Calculated properties

According to DFT (r2SCAN), Ba2LuWO6 (space group P4/mmm) (+2% uniaxial strain along [100], other dimensions held) has a mean density of states in a window of roughly ±0.2 eV centred on EF of 0.208 states/eV per atom, a strain energy of 3.853 meV/atom and an axial stress under uniaxial loading (tensile positive) of 4.811 GPa.
At the DFT-PBEsol level, Co2IrNi3Ga2 (space group P-4m2) (+0.75% biaxial strain in the (001) plane) shows a mean density of states in a window of roughly ±0.2 eV centred on EF of 0.868 states/eV per atom, a spin polarization around the Fermi energy of -45.94 %, a largest single-site spin moment (m_max) of 1.478 Bohr magnetons, a strain energy of 0.905 meV/atom and an average in-plane normal stress (+ tensile, − compressive) of 1.398 GPa.